| Compound | Symmetry | Functional | Remark | Result |
|---|---|---|---|---|
| NbZrB$_{3}$ | Cmcm, orthorhombic | r²SCAN | metallic, and in good metals electrons carry most of the heat | electronic thermal conductivity by Wiedemann Franz at 300 K 74 W/(m K); bulk over shear modulus 1.16; longitudinal sound speed 9.08 km/s; transverse sound speed 5.75 km/s; mean sound speed 6.33 km/s; Debye temperature 854 K; minimum lattice thermal conductivity 2.4 W/(m K) |
| Au$_{3}$RhLa$_{2}$Ge$_{4}$ | P-4m2, tetragonal | r²SCAN | - | states at the Fermi level per eV per atom of its element (La 5d) 0.72; states at the Fermi level per eV per atom of its element (La 4f) 0.11; states at the Fermi level per eV per atom of its element (Rh 4d) 1.05; states at the Fermi level per eV per atom of its element (Au 5d) 0.13; states at the Fermi level per eV per atom of its element (Ge 4s) 0.065; states at the Fermi level per eV per atom of its element (Ge 4p) 0.40 |